Calculated properties

- TlAgMgCl4 in #11: r2SCAN+rVV10 mean Tl Bader volume 31.0 Å3, mean Ag Bader volume 20.6 Å3, mean Mg Bader volume 5.8 Å3, mean Cl Bader volume 30.8 Å3